Computed values

Within PBEsol ΔSCF on r²SCAN+rVV10 geometries, an F atom (bonded to 3 La of the surface; F-surface La 2.38 to 2.65 Å) of reacted hexafluorobutadiene (split into 3 × F (on La) and C4F3 (on La and O)) on bare hexagonal La2O3(0001) (coverage 0.83 per nm²) (remark: its lab check passed, but had no case like this; other products may be lower; a little less sure, as it converged slowly) is found to have a core-level F 1s binding energy (from the vacuum level of the adsorbate-free surface, calibrated to one measured line) of 688.89 eV.
An F atom (bonded to Si of the surface) of reacted SiF4 (split into F3Si (on N and Si) and F (on Si)) on bare (0001) β-Si3N4 (0.67 nm⁻² coverage) was studied in PBEsol ΔSCF on r²SCAN+rVV10 geometries (remark: its lab check passed, but had no case like this; the surface is metastable, as it has a lower form; other products may be lower), where its core-level F 1s binding energy (from the vacuum level of the adsorbate-free surface, calibrated to one measured line) equals 691.82 eV.
An F atom (bonded to As of the surface) of reacted SF6 (split into F3S (with no bond to the surface), F (on In), F (on As) and F (on Ga)) on In0.5Ga0.5As(110) (clean surface) (0.69 nm⁻² coverage) was studied in HSE06 ΔSCF on r²SCAN+rVV10 geometries (remark: its lab check passed, but had no case like this; the alloy is an ordered stand-in; other products may be lower), where its core-level F 1s binding energy (from the vacuum level of the adsorbate-free surface, calibrated to one measured line) equals 689.24 eV.
Within PBEsol ΔSCF on r²SCAN+rVV10 geometries, an F atom (bonded to Mo; one of 4 alike) of intact adsorbed MoF6 on In2O3(111) (bixbyite, clean surface) (0.56 nm⁻² coverage) (remark: its lab check passed, but had no case like this; partly dissociated, with a bond stretched by over 18%; at best metastable, as a reacted form is lower; a bond of the surface opens) is found to have a core-level F 1s binding energy (from the vacuum level of the adsorbate-free surface, calibrated to one measured line) of 689.48 eV.
Within HSE06 ΔSCF on r²SCAN+rVV10 geometries, an F atom (bonded to Si; one of 2 alike) of intact adsorbed SiF2 on α-quartz SiO2(0001) with 9.7 geminal silanols per nm² (coverage 0.70 per nm²) (remark: its lab check passed, but had no case like this) is found to have a core-level F 1s binding energy (from the vacuum level of the adsorbate-free surface, calibrated to one measured line) of 691.19 eV.
An added F atom (bonded to 1 Al at 1.76 Å and 1 In at 2.28 Å with an angle of 134°; 0.4 Å into the amorphous Al2O3 from the interface) at an O vacancy with added H and F (charge +2; 0.1 Å into the amorphous Al2O3 from the interface) in a stack of amorphous Al2O3 on amorphous InGaZnO4 was studied in HSE06 ΔSCF (remark: atoms' shifts narrowly missed their lab check; one small model of the interface; includes a wider rearrangement of the stack), where its core-level F 1s binding energy (on a scale that puts the mean O 1s line of the amorphous Al2O3 at 531 eV, calibrated to one measured line of each element) equals 686.76 eV.
Within HSE06 ΔSCF on r²SCAN+rVV10 geometries, an F atom (bonded to 2 Zn of the surface) of reacted XeF2 (split into FXe (on O) and F (on Zn)) on fluorinated ZnO(10-10) surface of wurtzite, 11.9 F per nm² (0.75 nm⁻² coverage) (remark: its lab check passed, but had no case like this; the surface is metastable, as it has a lower form; other products may be lower) is found to have a core-level F 1s binding energy (from the vacuum level of the adsorbate-free surface, calibrated to one measured line) of 690.78 eV.
Within r²SCAN ΔSCF on r²SCAN+rVV10 geometries, an F atom (bonded to Hf; one of 2 alike) of intact adsorbed HfF4 on bare Co(0001) (coverage 1.19 per nm²) (remark: its lab check passed, but had no case like this) is found to have a core-level F 1s binding energy (from the Fermi level, calibrated to one measured line) of 684.50 eV.
Within r²SCAN ΔSCF on r²SCAN+rVV10 geometries, an F atom (bonded to B, and to Ti of the surface) of intact adsorbed BF3 on clean anatase TiO2(101) (0.86 nm⁻² coverage) (remark: its lab check passed, but had no case like this) is found to have a core-level F 1s binding energy (from the vacuum level of the adsorbate-free surface, calibrated to one measured line) of 690.99 eV.
An added F atom (bonded to 2 In at 2.25 to 2.37 Å with an angle of 102°; 1.9 Å into the amorphous InGaZnO4 from the interface) at an O vacancy with added F (charge +1; 1.9 Å into the amorphous InGaZnO4 from the interface) in a stack of model 2 of the amorphous SiO2/amorphous InGaZnO4 heterostructure was studied in r²SCAN ΔSCF on HSE06 geometries (remark: atoms' shifts narrowly missed their lab check; one small model of the interface), where its core-level F 1s binding energy (from the valence band maximum of amorphous InGaZnO4, calibrated to one measured line) equals 683.43 eV.
A surface F atom (bonded to Hf; 0.5 Å below the adsorbate-free surface's top heavy atom) beside intact adsorbed H2S on fluorinated (-111) surface of monoclinic HfO2 with 18.3 F atoms per nm² (0.76 nm⁻² coverage) was studied in r²SCAN ΔSCF on r²SCAN+rVV10 geometries (remark: its lab check passed, but had no case like this; the surface is metastable, as it has a lower form; a bond of the surface opens), where its core-level F 1s binding energy (from the vacuum level of the adsorbate-free surface, calibrated to one measured line) equals 691.15 eV.
An F atom (bonded to Si of the surface) of reacted HF (split into F (on Si) and H (on C)) on clean 4H-SiC (11-20) (0.93 nm⁻² coverage) was studied in r²SCAN ΔSCF on r²SCAN+rVV10 geometries (remark: other products may be lower), where its core-level F 1s binding energy (from the vacuum level of the adsorbate-free surface, calibrated to one measured line) equals 690.61 eV.
Within PBEsol ΔSCF on r²SCAN+rVV10 geometries, an F atom (bonded to Ge of the surface) of reacted NF3 (split into F2N (on Ge) and F (on Ge)) on dimerized Ge(100) (2×1) with a monolayer of H, one on each dimer atom (0.78 nm⁻² coverage) (remark: other products may be lower) is found to have a core-level F 1s binding energy (from the vacuum level of the adsorbate-free surface, calibrated to one measured line) of 688.88 eV.
An F atom (bonded to C; one of 2 alike) of intact adsorbed CF2 on bare Cu(111) surface (1.14 nm⁻² coverage) was studied in r²SCAN ΔSCF on r²SCAN+rVV10 geometries (remark: its lab check passed, but had no case like this), where its core-level F 1s binding energy (from the Fermi level, calibrated to one measured line) equals 685.86 eV.
An F atom (bonded to Al of the surface) of reacted ClF3 (split into Cl (on Al) and 3 × F (on Al)) on bare Al(111) (coverage 0.91 per nm²) was studied in RPBE ΔSCF on r²SCAN+rVV10 geometries (remark: its lab check passed, but had no case like this; other products may be lower), where its core-level F 1s binding energy (from the Fermi level, calibrated to one measured line) equals 684.71 eV.
Within RPBE ΔSCF on r²SCAN+rVV10 geometries, an F atom (in F4Mo; bonded to Mo; one of 2 alike) of reacted MoF6 (split into F4Mo (on Ta) and 2 × F (on Ta)) on bare θ-TaN(0001), ending in Ta (coverage 1.12 per nm²) (remark: its lab check passed, but had no case like this; the surface is metastable, as it has a lower form; other products may be lower) is found to have a core-level F 1s binding energy (from the Fermi level, calibrated to one measured line) of 683.98 eV.
An F atom (bonded to C, and to Ti of the surface) of intact adsorbed CF3 on bare C54-TiSi2(001) (coverage 0.64 per nm²) was studied in RPBE ΔSCF on r²SCAN+rVV10 geometries (remark: its lab check passed, but had no case like this; the thin slab distorts; the surface is metastable, as it has a lower form), where its core-level F 1s binding energy (from the Fermi level, calibrated to one measured line) equals 687.11 eV.
An added F atom (bonded to 2 In at 2.34 to 2.37 Å with an angle of 115°; 6.6 Å into the amorphous In2O3 from the interface) at an O vacancy with added 2 F (charge 0; 5.5 Å into the amorphous In2O3 from the interface) in a stack of non-crystalline HfO2 layer over a non-crystalline In2O3 underlayer was studied in HSE06 ΔSCF (remark: atoms' shifts narrowly missed their lab check; one small model of the interface; includes a wider rearrangement of the stack), where its core-level F 1s binding energy (from the valence band maximum of amorphous In2O3, calibrated to one measured line) equals 682.06 eV.
Within r²SCAN ΔSCF on r²SCAN+rVV10 geometries, an F atom (in ClF, which has no bond to the surface; bonded to Cl) of reacted ClF3 (split into ClF2 (on Ti) and F (on Ti)) on TiN(111), with a full layer of NH in the places of the next N (coverage 1.08 per nm²) (remark: its lab check passed, but had no case like this; an idealized termination; other products may be lower; a charge-transfer final state, so the main line may lie higher) is found to have a core-level F 1s binding energy (from the Fermi level, calibrated to one measured line) of 683.90 eV.
An F atom (in a molecule with no bond to the surface; bonded to C; one of 8 alike) of intact adsorbed octafluorocyclobutane on bare a-InGaZnO4 surface (0.86 nm⁻² coverage) was studied in HSE06 ΔSCF on r²SCAN+rVV10 geometries (remark: its lab check passed, but had no case like this; one small patch, and a learned potential made the glass), where its core-level F 1s binding energy (from the vacuum level of the adsorbate-free surface, calibrated to one measured line) equals 694.04 eV.